Computed values

cubic perovskite BaNbO3 in Pm-3m was studied in AM05, where its DOS near EF (about ±0.2 eV) equals 0.245 states/eV per atom.
Within PBEsol, Pt5CoSi2Ge in Amm2 is found to have a DOS near EF (about ±0.2 eV) of 0.527 states/eV per atom and a spin polarization ratio near the Fermi energy of -12.69 %.
Within PBEsol, CdHgSe2 in P3m1 is found to have a minimum optical phonon frequency ω_min at the Γ point (imaginary modes negative) of 24.60 1/cm.
tetragonal BaPdNiAs2 in I-4m2, no. 119 (ε_biax = +0.5% in the (110) plane) was studied in PBEsol, where its unit-cell parameter a equals 4.268 Å, its c-axis lattice parameter equals 11.29 Å, its density ρ equals 7.304 g cm⁻³, its mean nearest-neighbour distance equals 2.635 Å, its shortest As–neighbor distance in the first coordination shell equals 2.439 Å and its maximum first-shell As–neighbour separation r_max equals 2.439 Å.
HfSnO4 in Cmmm (+3% biaxial strain in the (001) plane) was studied in PET-OMat-S (machine-learned potential), where its cell volume per atom equals 13 Å^3/atom.
HgBr in I4/mmm (+1.12% shear strain between [110] and [001]) was studied in r²SCAN+D3(BJ), where its mean nearest-neighbour distance equals 2.589 Å, its shortest Br–neighbor distance in the first coordination shell equals 2.589 Å and its maximum first-shell Br–neighbour separation r_max equals 2.589 Å.
Sn2C3Si3 in Pm was studied in r²SCAN+rVV10, where its DOS near EF (about ±0.2 eV) equals 0.234 states/eV per atom.
trigonal NaRbNbSe2 in P3m1, no. 156 was studied in PET-OMat-S (machine-learned potential), where its bulk modulus equals 22 GPa.
Within PBE+D3, cubic B4P3N in P-43m, no. 215 is found to have a νH of 0.132, an estimated Vickers hardness (empirical correlation) of 28.12 GPa, a longitudinal sound velocity vl (polycrystalline) of 11.92 km s⁻¹, a shear sound speed (polycrystalline) of 7.762 km s⁻¹ and a Debye temperature from elastic constants of 1173 K.
As measured, unstrained ZnS0.5Te0.5 (alloy) has a band gap of 2.36 eV. Within GW (G₀W₀@PBE), tetragonal ordered ZnS0.5Te0.5 in P-4m2, no. 115 (ε_biax = -1% in the (001) plane) is found to have a calculated band gap Eg of 1.5 eV.
Within PBE+D3(BJ), monoclinic ordered Hf0.5Zr0.5Cl2F2 in P2, no. 3 is found to have an enthalpy of formation of -2.8 eV atom⁻¹.
Within r2SCAN, NbSi2C3 in P3m1 (remark: doubtful: the average over energy may be far from the value at the Fermi level itself, and can even change the other way) is found to have a DOS near EF (about ±0.4 eV) of 0.282 states/eV per atom.
Within LDA, ZrVSiGe in Pmm2 is found to have a cell volume per atom of 16 Å^3/atom.
Within rev-vdW-DF2, hexagonal GaB3N2P2 in P-6m2, no. 187 is found to have a density ρ of 2.888 g cm⁻³, a mean nearest-neighbour distance of 1.782 Å, a unit-cell parameter a of 3.086 Å, a c-axis lattice parameter of 13.39 Å and a ⟨dNN⟩ (Ga site, 3-fold coordination) of 1.782 Å.
cubic Ru3Ge in Pm-3m, no. 221 was studied in PBE+rVV10L (remark: doubtful), where its highest spin magnetic moment among all atomic sites equals 0.171 μ_B.
In experiments on AgI (F-43m), the density is 5.69 g/cm³ (miersite, cubic, 298 K, X-ray cell volume) and a = 6.495 Å (miersite, sphalerite type, 298 K, X-ray diffraction). cubic AgI (silver iodide) in F-43m, no. 216 was studied in PBE, where its density ρ equals 5.365 g cm⁻³, its mean nearest-neighbour distance equals 2.868 Å, its unit-cell parameter a equals 6.624 Å and its ⟨dNN⟩ (I site, 4-fold coordination) equals 2.868 Å.
Within PBEsol, hexagonal SrAlSn in P6_3/mmc, no. 194 is found to have an enthalpy of formation of -0.5 eV atom⁻¹.
Within SevenNet-l3i5 (machine-learned potential), tetragonal Ba2InNbO6 (barium indium niobate) in P4/mmm, no. 123 is found to have a cell volume per atom of 15 Å^3/atom.
orthorhombic Ba2Ge in Pnma, no. 62 was studied in PBE, where its maximum first-shell Ba–neighbour separation r_max equals 3.649 Å.
Within MACE-MPA-0 (machine-learned potential), monoclinic FeCr2S2Se2 in C2/m, no. 12 (ε_biax = -0.8% in the (001) plane) is found to have a cell volume per atom of 18 Å^3/atom.
Within PBE, monoclinic ordered CoNiGe0.5Si1.5 in Pm, no. 6 is found to have a DOS near EF (about ±0.2 eV) of 0.375 states/eV per atom.
orthorhombic KScHf2O6 in Amm2, no. 38 was studied in r2SCAN, where its orientationally averaged effective hole mass (harmonic average) equals 1.758 m_e.
Within PET-OMat-S (machine-learned potential), cubic dicalcium stannide in Fm-3m, no. 225 is found to have an enthalpy of formation of -0.6 eV atom⁻¹.
Within MACE-MPA-0+D3(BJ) (machine-learned potential), trigonal CdSc2SnO6 in P-3m1, no. 164 is found to have a minimum optical phonon frequency ω_min at the Γ point (imaginary modes negative) of 40.63 1/cm.
Within LDA, tetragonal TaAs2 (tantalum diarsenide) in I4/mmm, no. 139 (remark: doubtful) is found to have an average Fermi velocity of 9.029 10⁵ m/s.
Within SevenNet-0 (machine-learned potential), Sr3ZrRuO7 in I4mm is found to have an arithmetic mean of the Voigt and Reuss shear moduli of 58.85 GPa, a Young's modulus (Voigt–Reuss–Hill average) of 152.6 GPa, an elastic stiffness c11 of 226.1 GPa, an elastic stiffness c12 of 56.60 GPa, an elastic stiffness c13 of 83.26 GPa and an elastic stiffness c33 of 227.1 GPa.
RhPtGa2 in P4/mmm was studied in MS2 (remark: doubtful: it includes the strain energy of another functional's geometry), where its enthalpy of formation equals -0.6 eV atom⁻¹.
HfNbO4 in Cmmm was studied in PBE (remark: doubtful: it includes the strain energy of another functional's geometry), where its enthalpy of formation equals -2.9 eV atom⁻¹.
Within LDA, hexagonal ZrBeSi in P6_3/mmc, no. 194 (ε_biax = -1% in the (11-20) plane) is found to have a minimum optical phonon frequency ω_min at the Γ point (imaginary modes negative) of 192.9 1/cm.
tetragonal BaZn2P2 in I4/mmm, no. 139 was studied in LDA, where its calculated band gap Eg equals 0.0 eV.
Within PBE, a sheet of Mo2Zr2Se3Te5 is found to have a DOS near EF (about ±0.2 eV) of 0.678 states/eV per atom.
trigonal ordered In0.75Ga0.25Se0.75S0.25 in P3m1, no. 156 was studied in r²SCAN+D3(BJ), where its unit-cell parameter a equals 3.912 Å, its c-axis lattice parameter equals 16.63 Å, its density ρ equals 5.147 g cm⁻³, its mean nearest-neighbour distance equals 2.568 Å, its shortest In–neighbor distance in the first coordination shell equals 2.530 Å and its maximum first-shell In–neighbour separation r_max equals 2.786 Å.